Calculated properties

At the PET-MAD-S 1.6 (machine-learned potential) level, Ca4SSe3 (space group R-3m) shows a stiffness matrix element C44 of 42.50 GPa, a Poisson's ratio (Voigt–Reuss–Hill average) of 0.223, a polycrystalline P-wave velocity of 5.369 km s⁻¹, an isotropic aggregate VS of 3.206 km s⁻¹ and a Debye temperature ΘD from the average sound velocity of 359.2 K.